Calculated properties

A substitutional Hf impurity at the Y site in yttrium zinc nickel germanide YZnNiGe₂ (I-4m2) (substitution level 1/5) was studied in DFT (PBEsol), where its density of states within about 0.4 eV of the Fermi energy equals 0.249 states/eV per atom.
ZrWMo2S8 (P3m1) was studied in HSE06 hybrid DFT, where its density of states within about 0.4 eV of the Fermi energy equals 0.098 states/eV per atom.
Within r2SCAN meta-GGA, a neutral Bi vacancy defect in intermetallic Ba₅Sn₂Bi (I4/mcm) (32-atom supercell) is found to have a density of states within about 0.4 eV of the Fermi energy of 0.553 states/eV per atom.
A neutral Ca vacancy defect (15-fold site) in intermetallic Ca₂GaAl₂ (C2/m) (30-atom supercell) was studied in HSE06 hybrid DFT, where its density of states within about 0.4 eV of the Fermi energy equals 0.393 states/eV per atom.
Within r²SCAN-L, intermetallic W₂NiCuAl₄ (Pmmm) is found to have a density of states within about 0.4 eV of the Fermi energy of 0.459 states/eV per atom.
Within DFT (PBEsol), Pd8Al7Ir (P1) (close pair) (remark: doubtful: the average over energy may be far from the value at the Fermi level itself, and can even change the other way) is found to have a density of states within about 0.4 eV of the Fermi energy of 0.366 states/eV per atom.
Within HSEsol, a neutral Si vacancy (site 5 of 5) in Si5C (P2/m) (48-atom cell) is found to have a density of states within about 0.4 eV of the Fermi energy of 0.071 states/eV per atom.
Within DFT (PBEsol), a neutral H interstitial defect in anti-Th3P4-type As₃Yb₄ (28-atom supercell) is found to have a density of states within about 0.4 eV of the Fermi energy of 0.544 states/eV per atom.